Simulation summary

lithium manganese phosphide (LiMnP) (P4/nmm) / HSE06+D3 / calculated least direct gap: 1.85 eV / density: 3.21 g/cm³ [measured: density 3.05 g/cm³ (LiMnP type, measured density)]
monoclinic dicopper tin trisulfide / HSE06 / calculated least direct gap: 0.57 eV
CsMgSF (Cmcm) / HSE06 / calculated least direct gap: 3.78 eV / density: 3.28 g/cm³ / energy above competing phases: 71 meV/atom
silver gold indium telluride (AgAuIn2Te4) (Pbam) / HSE06 / calculated least direct gap: 1.03 eV